DFT results

Calculations on a Ga–Mg defect pair (GaAl–MgAl) in 2H-AlN (charge -1, atom: Ga with 4 N at 1.91 to 1.96 Å, part of the defect) with PBEsol ΔSCF on r2SCAN geometries (remark: such values missed their lab check, which had only other elements) yield a Ga 2p XPS chemical shift vs. Ga on the Al site (q = 0) of -0.57 eV. Calculations on a Ga atom (neighbours O at 1.81, 1.89 and 1.89 Å; H at 1.59 Å; nearest metal Ga at 3.12 Å; 1.59 Å from the defect) at an O vacancy holding one H (charge +1; as H on metal; the missing O was bonded to 3 Ga; nearest metals Ga at 1.8 Å, Ga at 1.9 Å, Ga at 2.2 Å, Ga at 3.6 Å and Ga at 3.8 Å) in amorphous In-Ga oxide (In:Ga = 1:5) with HSE06 ΔSCF on r2SCAN geometries (remark: not checked against measurements; a learned potential made the glass; without the cell's charged background, about 0.2 eV higher per unit of positive charge) yield a Ga 2p core-level binding energy shift relative to the Ga average in the defect-free film of 0.22 eV. With HSE06 ΔSCF on r2SCAN geometries, we obtain for a Cd–vacancy defect pair (CdGa–VGa) in zinc-blende GaP (space group F-43m) (charge -2, atom: Ga with 4 P at 2.36 to 2.63 Å, 3.5 Å from the defect) (remark: such values missed their lab check, which had only other elements; one k-point can split like atoms by about 0.3 eV) a Ga 2p binding energy shift with respect to the pristine bulk of -0.13 eV. With HSE06 ΔSCF on r2SCAN geometries, we obtain for a Ga atom (neighbours O at 1.82, 1.85, 1.85 and 1.95 Å; nearest metal In at 3.05 Å) in amorphous In-Ga-Zn oxide (In:Ga:Zn = 1:3:6) (defect-free, quenched sample 8) (remark: not checked against measurements; a learned potential made the glass) a Ga 2p core-level binding energy shift relative to the Ga average in the defect-free film of 0.19 eV. Calculations on Al on Ti's site next to Ga on Ti's site in rutile TiO2 (space group P42/mnm) (charge -2, atom: Ga with 6 O at 1.96 to 1.99 Å, part of the defect) with r2SCAN ΔSCF (remark: such values missed their lab check, which had only other elements) yield a Ga 2p XPS chemical shift vs. Ga on the Ti site (q = -1) of 0.00 eV, an initial-state contribution to the Ga 2p core-level shift relative to substitutional Ga on the Ti site in charge state -1 of -0.01 eV and a final-state contribution to the Ga 2p core-level shift relative to Ga on the Ti site in charge state -1 of 0.01 eV. With LAK ΔSCF on r2SCAN geometries, we obtain for a Ga atom (with a share of the trapped electrons; neighbours O at 1.90, 1.91 and 1.97 Å; nearest metal Zn at 2.46 Å; 2.39 Å from the defect) at interstitial H (charge -1; as a hydroxyl; nearest metals Ga at 2.4 Å, Ga at 2.5 Å, Zn at 2.8 Å, Ga at 2.9 Å and Ga at 3.0 Å) in amorphous GaZnO_x (Ga/Zn = 5/1) (remark: not checked against measurements; a learned potential made the glass; metals trap two of the electrons; includes a lasting rearrangement of the glass; without the cell's charged background, about 0.2 eV higher per unit of positive charge) a Ga 2p core-level binding energy shift relative to the Ga average in the defect-free film of -0.78 eV. With r2SCAN ΔSCF, we obtain for a Ga atom (neighbours O at 1.87, 1.91, 1.94 and 1.96 Å; H at 1.82 Å; nearest metal Zn at 3.11 Å; 1.82 Å from the defect) at interstitial H (charge -1; as H on metal; nearest metals Ga at 1.8 Å, In at 2.1 Å, Ga at 2.5 Å, Zn at 2.6 Å and Ga at 2.6 Å) in amorphous phase of In-Ga-Zn-O with 1:3:2 cation stoichiometry (remark: not checked against measurements; a learned potential made the glass; usually not the lowest form at this charge; without the cell's charged background, about 0.2 eV higher per unit of positive charge) a Ga 2p core-level binding energy shift relative to the Ga average in the defect-free film of -0.60 eV. With HSE06 ΔSCF on r2SCAN geometries, we obtain for a Ga atom (with a share of the trapped electrons; neighbours O at 1.85, 1.88 and 1.95 Å; nearest metal In at 2.96 Å; 3.04 Å from the defect) at interstitial H (charge -1; as a hydroxyl; nearest metals Ga at 2.3 Å, In at 2.6 Å, In at 2.8 Å, Ga at 3.0 Å and In at 3.3 Å) in amorphous InGaO_x (In/Ga = 3/1) (remark: not checked against measurements; a learned potential made the glass; the structure isn't a minimum in HSE06; it may ionize in a larger cell; metals trap two of the electrons, and in HSE06 such forms are almost never as stable as charge +1; includes a lasting rearrangement of the glass; without the cell's charged background, about 0.2 eV higher per unit of positive charge) a Ga 2p core-level binding energy shift relative to the Ga average in the defect-free film of -0.99 eV. Calculations on a metal with a share of the trapped electrons at interstitial H (charge -1; with two electrons trapped on metals) in amorphous phase of In-Ga-Zn-O with 2:1:3 cation stoichiometry with r2SCAN ΔSCF (remark: not checked against measurements; a learned potential made the glass; without the cell's charged background, about 0.2 eV higher per unit of positive charge; some sites may ionize in a larger cell; most sites include a lasting rearrangement of the glass; most sites are probably less stable than at charge +1) yield a Ga 2p ⟨ΔE_b⟩ over 5 Ga sites (zero at the mean Ga binding energy of the film without defects) of -0.40 eV, a minimum Ga 2p core-level binding-energy shift over 5 Ga sites (relative to the Ga mean in the defect-free film) of -0.71 eV and a XPS binding-energy shift of Ga 2p from the gallium average in the defect-free film (highest value among 5 sites where the probed atom is Ga) of -0.24 eV. With HSE06 ΔSCF on r2SCAN geometries, we obtain for a Ga atom (with a share of the trapped electrons; neighbours O at 1.88, 1.90, 2.06 and 2.08 Å; nearest metal Ga at 2.41 Å; 3.46 Å from the defect) at interstitial H (charge -1; as a hydroxyl; nearest metals Ga at 2.4 Å, Ga at 2.6 Å, Ga at 2.6 Å, Ga at 2.7 Å and Ga at 2.8 Å) in amorphous Ga2O3 (a-Ga2O3) (remark: not checked against measurements; a learned potential made the glass; metals trap two of the electrons; includes a lasting rearrangement of the glass; without the cell's charged background, about 0.2 eV higher per unit of positive charge) a Ga 2p core-level binding energy shift relative to the Ga average in the defect-free film of -0.75 eV. With PBEsol ΔSCF on r2SCAN geometries, we obtain for a Pb atom occupying a Ga lattice site (PbGa) in hexagonal GaN (charge +1, atom: Ga with 4 N at 1.93 to 1.96 Å, 3.3 Å from the defect) (remark: such values missed their lab check, which had only other elements) a Ga 2p binding energy shift with respect to the pristine bulk of 0.42 eV. Calculations on a Ga atom (with a share of the trapped electrons; neighbours O at 1.91, 1.98 and 1.99 Å; nearest metal Zn at 2.44 Å; 1.62 Å from the defect) at an O vacancy holding one H (charge -1; as H on metal; the missing O was bonded to 1 Ga and 3 Zn; nearest metals Ga at 1.6 Å, Zn at 1.8 Å, Zn at 2.1 Å, Zn at 2.7 Å and Ga at 3.2 Å) in amorphous GaZnO_x (Ga/Zn = 1/5) with r2SCAN ΔSCF (remark: not checked against measurements; a learned potential made the glass; metals trap two of the electrons, and in HSE06 such forms are almost never as stable as charge +1; without the cell's charged background, about 0.2 eV higher per unit of positive charge) yield a Ga 2p core-level binding energy shift relative to the Ga average in the defect-free film of -0.36 eV. With LAK ΔSCF on r2SCAN geometries, we obtain for a Ga atom (with a share of the trapped electrons; neighbours O at 1.92, 2.02 and 2.03 Å; nearest metal Zn at 2.49 Å; 3.87 Å from the defect) at an O vacancy holding one H (charge -1; as H on metal; the missing O was bonded to 2 Ga and 1 Zn; nearest metals Ga at 1.7 Å, Zn at 2.0 Å, Ga at 2.5 Å, Zn at 3.0 Å and Ga at 3.1 Å) in amorphous GaZnO_x (Ga/Zn = 2/1) (remark: not checked against measurements; a learned potential made the glass; metals trap two of the electrons; without the cell's charged background, about 0.2 eV higher per unit of positive charge) a Ga 2p core-level binding energy shift relative to the Ga average in the defect-free film of -0.66 eV. Calculations on a Ga atom (with a share of the trapped electrons; neighbours O at 1.90, 1.93 and 1.96 Å; nearest metal Ga at 2.42 Å; 1.24 Å from the defect) at an O vacancy (charge 0; the missing O was bonded to 3 Ga; nearest metals Ga at 1.2 Å, Ga at 1.7 Å, Ga at 3.0 Å, Zn at 3.1 Å and Ga at 3.5 Å) in amorphous phase of In-Ga-Zn-O with 1:4:1 cation stoichiometry with HSE06 ΔSCF on r2SCAN geometries (remark: not checked against measurements; a learned potential made the glass) yield a Ga 2p core-level binding energy shift relative to the Ga average in the defect-free film of -0.38 eV. With HSE06 ΔSCF on r2SCAN geometries, we obtain for a Ga atom (with a share of the trapped electrons; neighbours O at 1.89, 1.91 and 1.93 Å; nearest metal Ga at 2.58 Å; 1.56 Å from the defect) at an O vacancy holding one H (charge -1; as H on metal; the missing O was bonded to 1 In and 2 Ga; nearest metals Ga at 1.6 Å, Ga at 1.6 Å, In at 2.3 Å, In at 3.4 Å and Ga at 3.6 Å) in amorphous In-Ga oxide (In:Ga = 1:1) (remark: not checked against measurements; a learned potential made the glass; metals trap two of the electrons, and in HSE06 such forms are almost never as stable as charge +1; without the cell's charged background, about 0.2 eV higher per unit of positive charge) a Ga 2p core-level binding energy shift relative to the Ga average in the defect-free film of -0.26 eV. Calculations on a Ga atom (bonded to 4 O at 1.84 to 1.97 Å; 2.0 Å from the defect's centre; 2.4 Å into the amorphous InGaZnO4 from the interface) at an O vacancy (charge +2; 2.2 Å into the amorphous InGaZnO4 from the interface) in a stack of amorphous SiO2 on amorphous InGaZnO4 with r2SCAN ΔSCF on HSE06 geometries (remark: atoms' shifts narrowly missed their lab check; one small model of the interface; includes a wider rearrangement of the stack; an unsure alignment; the defect has rebonded away from its first site) yield a Ga 2p CLS vs. mean BE inside defect-free a-InGaZnO4 of 0.24 eV. Calculations on a Ga atom (bonded to 4 N at 1.94 to 1.97 Å; 3.6 Å from the defect's centre; 4.0 Å into the GaN from the interface at the N face (000-1) of GaN) at interstitial H (charge +1; 5.2 Å into the GaN from the interface at the N face (000-1) of GaN) in a stack of slab of GaN with Si3N4-covered polar faces with r2SCAN ΔSCF on HSE06 geometries (remark: atoms' shifts narrowly missed their lab check; one small model of the interface) yield a shift in the gallium 2p core-electron binding energy from its mean inside the pristine GaN of 0.50 eV. With HSE06 ΔSCF on r2SCAN geometries, we obtain for a Ga atom (neighbours O at 1.84, 1.87 and 1.89 Å; H at 1.52 Å; nearest metal Zn at 2.97 Å; 1.52 Å from the defect) at an O vacancy with one H 3.7 Å away (charge -1; as H on metal; the missing O was bonded to 1 In, 1 Ga and 2 Zn; the metals nearest to the vacant site are Ga at 1.2 Å, Ga at 1.7 Å, Ga at 2.8 Å, Zn at 3.0 Å and In at 3.3 Å) in amorphous InGaZnO4 (cooled at 3 K/ps) (remark: not checked against measurements; a learned potential made the glass; it may ionize in a larger cell; metals trap two of the electrons, and in HSE06 such forms are almost never as stable as charge +1; without the cell's charged background, about 0.2 eV higher per unit of positive charge) a Ga 2p core-level binding energy shift relative to the Ga average in the defect-free film of 0.04 eV. Calculations on a Ga atom (neighbours O at 1.83, 1.87, 1.89 and 2.24 Å; H at 1.72 Å; nearest metal Ga at 2.85 Å; 1.72 Å from the defect) at an O vacancy holding one H (charge -1; as H on metal; the missing O was bonded to 1 In and 3 Ga; nearest metals Ga at 1.7 Å, Ga at 1.9 Å, Ga at 2.2 Å, In at 2.5 Å and Ga at 3.4 Å) in amorphous InGaO_x (In/Ga = 1/2) with HSE06 ΔSCF on r2SCAN geometries (remark: not checked against measurements; a learned potential made the glass; it may ionize in a larger cell; metals trap two of the electrons, and in HSE06 such forms are almost never as stable as charge +1; without the cell's charged background, about 0.2 eV higher per unit of positive charge) yield a Ga 2p core-level binding energy shift relative to the Ga average in the defect-free film of -0.11 eV. Calculations on a Ga atom (neighbours O at 1.87, 1.89 and 1.92 Å; H at 1.68 and 1.79 Å; nearest metal Ga at 3.15 Å; 1.59 Å from the defect) at an O vacancy holding two H (charge 0; as two H on metals; the missing O was bonded to 2 In and 2 Ga; nearest metals Ga at 1.6 Å, Ga at 1.9 Å, In at 2.9 Å, In at 3.4 Å and In at 3.5 Å) in amorphous phase of In-Ga-Zn-O with 3:2:1 cation stoichiometry with LAK ΔSCF on r2SCAN geometries (remark: not checked against measurements; a learned potential made the glass; includes a lasting rearrangement of the glass) yield a Ga 2p core-level binding energy shift relative to the Ga average in the defect-free film of 0.23 eV. Calculations on the nearest metal to an H on metal at an O vacancy holding two H (charge 0) in amorphous InGaO_x (In/Ga = 2/1) with HSE06 ΔSCF on r2SCAN geometries (remark: not checked against measurements; a learned potential made the glass; some sites aren't minima in HSE06; some sites include a lasting rearrangement of the glass) yield a Ga 2p ⟨ΔE_b⟩ over 9 Ga sites (zero at the mean Ga binding energy of the film without defects) of -0.08 eV, a minimum Ga 2p core-level binding-energy shift over 9 Ga sites (relative to the Ga mean in the defect-free film) of -0.42 eV, a XPS binding-energy shift of Ga 2p from the gallium average in the defect-free film (highest value among 9 sites where the probed atom is Ga) of 0.42 eV, a 1σ of the Ga 2p CLS (N = 9 sites with Ga as that atom) of 0.28 eV, a mean core-level binding-energy shift ΔE_B of Ga 2p (5 sites bonded to 3 O and 1 H, zero at the Ga average of the defect-free film) of 0.00 eV and a mean core-level binding-energy shift ΔE_B of Ga 2p (4 sites bonded to 4 O and 1 H, zero at the Ga average of the defect-free film) of -0.18 eV. Calculations on a Ga atom (bonded to 3 O at 1.85 to 1.97 Å and 1 Zn at 2.48 Å; 1.4 Å from the defect's centre; 1.1 Å into the amorphous In3GaZn2O8 from the interface) at an O vacancy (charge 0; 0.5 Å into the amorphous In3GaZn2O8 from the interface) in a stack of amorphous HfO2/amorphous In3GaZn2O8 heterostructure with HSE06 ΔSCF (remark: atoms' shifts narrowly missed their lab check; one small model of the interface) yield a Ga 2p CLS vs. mean BE inside defect-free a-In3GaZn2O8 of -0.33 eV. With r2SCAN ΔSCF, we obtain for Ga on Zr's site next to N on O's site in monoclinic ZrO2 (space group P21/c) (charge +2, on the O site with 3 Zr at 2.05 to 2.16 Å, atom: Ga with 4 O at 1.89 to 1.99 Å and 1 N at 1.91 Å, part of the defect) (remark: such values missed their lab check, which had only other elements) a Ga 2p XPS chemical shift vs. Ga on the Zr site (q = -1) of 0.47 eV, an initial-state contribution to the Ga 2p core-level shift relative to substitutional Ga on the Zr site in charge state -1 of 0.60 eV and a final-state contribution to the Ga 2p core-level shift relative to Ga on the Zr site in charge state -1 of -0.13 eV. Calculations on a Ga atom (neighbours O at 1.83, 1.84 and 1.91 Å; H at 1.57 Å; nearest metal Ga at 2.98 Å; 1.57 Å from the defect) at an O vacancy with one H 3.5 Å away (charge -1; as H on metal; the missing O was bonded to 2 In and 1 Ga; the metals nearest to the vacant site are In at 1.7 Å, In at 1.8 Å, In at 2.1 Å, In at 3.0 Å and In at 3.6 Å) in amorphous In-Ga-Zn oxide (In:Ga:Zn = 4:1:1) with LAK ΔSCF on r2SCAN geometries (remark: not checked against measurements; a learned potential made the glass; it may ionize in a larger cell; metals trap two of the electrons, and in HSE06 such forms are almost never as stable as charge +1; without the cell's charged background, about 0.2 eV higher per unit of positive charge) yield a Ga 2p core-level binding energy shift relative to the Ga average in the defect-free film of -0.23 eV.